Calculated properties

amorphous InGaO_x (In/Ga = 1/5), O atom (of a hydroxyl; neighbours Ga at 1.96 Å (which has 5 O), In at 2.13 Å (6 O); H at 0.989 Å; 0.99 Å from the defect) at interstitial H (charge +1; as a hydroxyl; nearest metals Ga at 2.5 Å, Ga at 2.6 Å, In at 2.7 Å, Ga at 3.2 Å and Ga at 3.4 Å)
functional: LAK with a full core hole on r²SCAN geometries
remark: such values missed their lab check; a learned potential made the glass; includes a lasting rearrangement of the glass
shift of the onset of the O K-edge absorption (relative to the same atom without the defect): 1.20 eV
shift of the centroid of the O K-edge absorption (relative to the same atom without the defect): 0.93 eV

BiSbTe3 (space group P2/m), Ru on Sb's site, an ordered alloy
functional: HSE
remark: this method missed its lab check
highest stable charge: 0.00 e
lowest stable charge: -1 e

amorphous In-Ga-Zn oxide (In:Ga:Zn = 1:2:1), Ga atom (neighbours O at 1.97, 1.97, 2.00 and 2.16 Å; nearest metal Zn at 2.93 Å; 1.99 Å from the defect) with the most spin in its sphere at an O vacancy holding one H (charge 0; as H on metal; the missing O was bonded to 1 In, 1 Ga and 1 Zn; nearest metals Zn at 1.7 Å, Ga at 2.0 Å, In at 2.6 Å, Ga at 3.1 Å and Ga at 3.3 Å)
functional: r²SCAN
remark: not checked against measurements; a learned potential made the glass; it may ionize in a larger cell; this method's Ga and In couplings were 30 to 70% too small in two measured radicals; the isotropic part lacks core polarization; this form is never the stable one in HSE06
isotropic ⁶⁹Ga hyperfine coupling: 3121 MHz
principal ⁶⁹Ga hyperfine value (smallest in size): 3060 MHz
principal ⁶⁹Ga hyperfine value (middle in size): 3061 MHz
principal ⁶⁹Ga hyperfine value (largest in size): 3241 MHz

LaF$_{3}$ (0001), ligand transfer F* + SiF2Cl2 → Cl* + SiF3Cl, which hands Cl to a top La atom (originally bonded to 9 F), 1.33 nm² supercell
functional: transition-state theory on RPBE//r²SCAN+rVV10
remark: r2SCAN+rVV10 missed its lab check on barriers; a higher saddle may lie on the way; other bonds change too; the saddle covers only a later part of the step
log10 of the rate of crossing the barrier in s⁻¹ (from the gas at 1 Torr, per free site, 150 °C): -7.5
log10 of the rate of crossing the barrier in s⁻¹ (from the gas at 1 Torr, per free site, 250 °C): -6.0
log10 of the rate of crossing the barrier in s⁻¹ (from the gas at 1 Torr, per free site, 350 °C): -5.0

pristine (111) facet of Ag, ordered monolayer of the thiol C11H24OS (R-SH → RS* + ½ H2, R = 11-hydroxyundecyl)
functional: r²SCAN+rVV10 on rev-vdW-DF2 geometries
remark: not checked against measurements; without the metal adatoms that real thiolates bind; a small difference, which magnifies errors
reaction energy per added molecule (on going from 3.97 to 4.63 per nm², negative if favourable): -1.8 eV
reaction energy per added molecule (on going from 4.63 to 5.56 per nm², negative if favourable): -1.7 eV

cubic MgZn$_{7}$Se$_{8}$ (space group F-43m), Ar interstitial, alloy with an ordered atomic arrangement
functional: DD-RSH-CAM
distance from the Ar atom to its nearest neighbour, Mg (charge 0): 2.48 Å

low quartz (SiO$_{2}$), Na–N complex (Na$_\text{i}$–N$_\text{O}$), charge -1, spin 1/2, about C1 symmetry, nucleus: O with 2 Si at 1.59 to 1.66 Å, 1.66 Å from the atom with the most spin
functional: PBEsol on HSE06 geometries
remark: this charge is never the stable one
isotropic ¹⁷O hyperfine coupling a: -20.0 MHz
axial ¹⁷O hyperfine coupling b (A∥ = a + 2b): -1.87 MHz
quadrupole coupling eQVzz/h of ¹⁷O: -5.11 MHz
net spin on the atom (in its Voronoi cell): 0.016 electrons

thermal ALD of MoSi2 on Si-terminated hexagonal MoSi2(10-11) from MoH2Cp2, then Si3H8, doses: 10 Pa for 2 s then 100 Pa for 10 s, with 5 s purges
functional: a mean-field microkinetic model on rev-vdW-DF2 (worse than guessing on published processes)
remark: this model missed its lab check; growth from the precursor alone may be false; the model has no sink for the precursor's carbon, so any that stays limits growth; saturation is unsure, as dense layers rebuild the surface; no growth of MoSi2, with solid SiC favoured; that may be false, as this functional puts deposition too far uphill
net Mo growth per cycle (200 °C): 0.00 atoms/nm²
net Si growth per cycle (200 °C): 0.00 atoms/nm²